We ran optB88-vdW on monoclinic CsHgFCl2(010) surface (space group #11) (4.5 Å film) (remark: doubtful: it includes the strain energy of another functional's geometry) and found that its surface energy is 0.3 J/m^2.
When tetragonal V2Pt9Ga (space group #123) is calculated with MS1, the density of states within about 0.4 eV of the Fermi energy is 0.611 states/eV per atom, the spin polarisation of the electronic states near the Fermi level is 32.32 % and the largest local spin magnetic moment μ_spin is 1.340 μ_B.
We ran MS0 on Ni substituting for Pt (14-fold site) in Mg4Pt3 (space group R-3m) (1 in 12) and found that its density of states within about 0.4 eV of the Fermi energy is 0.344 states/eV per atom.
When monoclinic Y5TeSe5(100) surface (space group #12) (12.2 Å film) is calculated with r2SCAN+SOC (remark: doubtful: it includes the strain energy of another functional's geometry), the surface energy is 1.2 J/m^2.
When Ga_Ge (5-fold site) in tetragonal CaZn4Ge3 (space group #123) (1 in 12) is calculated with r²SCAN, the density of states within about 0.4 eV of the Fermi energy is 0.170 states/eV per atom.
We ran r²SCAN on rhombohedral Nb2W5(0001) surface (space group #166) (19.3 Å film) and found that its ⟨dNN⟩ is 2.687 Å, its slab thickness between the outermost nuclei is 18.00 Å and its minimum interatomic distance is 2.514 Å.
When W substituting for Sc in ScVFe4 (space group F-43m) (1 in 4) is calculated with r²SCAN (remark: doubtful), the substitution energy is 1.7 eV.
We ran r²SCAN on tetragonal TaFePt2(100) surface (space group #139) (5.7 Å film) and found that its density of states within about 0.2 eV of the Fermi energy is 0.893 states/eV per atom, its spin polarisation of the electronic states near the Fermi level is 2.16 % and its largest local spin magnetic moment μ_spin is 3.274 μ_B.
When Ca_Cu in tetragonal Cu2ZnGeTe4 (space group #121) (1 in 10) is calculated with PBEsol, the calculated electronic gap between occupied and empty levels is 0.000 eV.
When the (11-20) surface of BaV2CoO8 (space group P-3) (7.7 Å film) is calculated with r²SCAN, the largest local spin magnetic moment μ_spin is 1.916 μ_B.
We ran r²SCAN on HfZrNi3 (space group Cmc21) and found that its density of states within about 0.4 eV of the Fermi energy is 0.910 states/eV per atom and its formation energy referenced to the Cmce phases of Zr2Ni3 and Hf2Ni3 is 1.094 meV/atom.
We ran HISS on neutral V_Se (next to 3 Bi and 2 Sb) in a sheet of ordered BiSbS1.5Se1.5 (30-atom cell) and found that its calculated widest band gap in the vicinity of the Fermi level is 1.292 eV and its calculated electronic gap between occupied and empty levels is 1.292 eV.
When tetragonal Ba2VO4(001) surface (space group #139) (6.6 Å film) is calculated with vdW-DF-cx (remark: doubtful: it includes the strain energy of another functional's geometry), the surface energy is 0.5 J/m^2.
When monoclinic ordered Pb3Sn2S3Te1.5Se0.5 (space group #8) is calculated with r²SCAN (remark: doubtful: the gap is so narrow that the bands may be inverted), the hole effective mass (harmonic mean over directions) is 0.083 m_0.
When Bi3SbTe6 (space group P21/m) is calculated with MACE-MPA-0 (machine-learned potential), the bulk modulus is 17 GPa.
When orthorhombic PbBrI(110) surface (space group #62) (10.0 Å film) is calculated with r2SCAN+rVV10 (remark: doubtful: it includes the strain energy of another functional's geometry), the surface energy is 0.3 J/m^2.
When the (11-20) facet of pilsenite (Bi4Te3) (9.0 Å film) is calculated with PBEsol, the surface energy is 0.5 J/m^2.
We ran HISS on a sheet of monoclinic CuSO4 (space group #11) (3 layers) (remark: not the ground state) and found that its calculated E_gap is 4.5 eV.
We ran PBEsol on orthorhombic Ti2CoNiSi2 (space group #26) (remark: without LO-TO splitting) and found that its top zone-centre optical mode is 445 cm⁻¹.
When vacancy-ordered double perovskite Rb2TiCl6 is calculated with PET-OMat-S+D3(BJ) (machine-learned potential), the ΔHf is -2.1 eV atom⁻¹. Experimentally, it has a formation enthalpy of -1767 kJ/mol, or -2.035 eV/atom.
We ran HSE06 on zircon-type YVO4 and found that its bulk modulus is 137 GPa. In the lab, it shows a bulk modulus of 138 GPa.
We ran PBEsol on tetragonal BaIr2GaSn (space group #129) and found that its density of states within about 0.4 eV of the Fermi energy is 0.473 states/eV per atom.
When Bi_Te in trigonal ordered K0.5Na0.5CuTe (space group #164) (1 in 8) is calculated with PBEsol+D3(BJ) (remark: doubtful), the net μ_spin per cell is 0.408 μ_B and the largest local spin magnetic moment μ_spin is 0.043 μ_B.
We ran r²SCAN on orthorhombic Fe3O4 (space group #38) and found that its a-axis length is 9.840 Å, its unit-cell parameter b is 2.780 Å and its c-axis lattice parameter is 9.833 Å.
When tetragonal Zr5Cu2Al(100) surface (space group #139) (8.6 Å film) is calculated with HSE06, the work function is 3.7 eV.
When the (10-10) surface of AgAlSe2 (space group R-3m) (5.4 Å film) is calculated with PBEsol, the work function is 5.0 eV.
We ran LDA on cubic SrTl3(111) surface (space group #221) (16.9 Å film) (remark: doubtful: the cells may differ in a second way, such as a distortion that only some of them made, so their differences needn't come from the stated change) and found that its work function is 3.4 eV.
We ran HSE06 on Re_Zn (site 3 of 3) in monoclinic Zn3Mo2O9 (space group #11) (1 in 6) and found that its calculated widest band gap in the vicinity of the Fermi level is 2.506 eV, its calculated electronic gap between occupied and empty levels is 1.412 eV and its net μ_spin per cell is 1 μ_B.
When neutral V_Mn (12-fold site) in cubic Mn4C (space group #221) (40-atom cell, C-rich) is calculated with r2SCAN+rVV10, the E_f is 1.8 eV.
When the (010) surface of Ga2AlB2P5 (space group Cm) (3.5 Å film) is calculated with HSE06, the electron affinity is 3.7 eV.
When In4Sn2GaBi (space group P-4m2) is calculated with GAM (remark: doubtful: it includes the strain energy of another functional's geometry), the formation energy referenced to the P4/mmm phases of In6GaBi and Sn6GaBi is 12.42 meV/atom.
We ran PBEsol on cubic VMnAl2(110) surface (space group #216) (16.6 Å film) and found that its magnetic moment per atom is 0.1 μB per atom.